the gas-phase ion-pair formation e⁻ + InMe2(OMe) → InMe(OMe)⁺ + CH3⁻ + e⁻ was studied in B2GP-PLYP-D3(BJ)//ωB97X-D3(BJ) (remark: not checked against measurements), where its Eth (thermochemical, 0 K) equals 9.14 eV.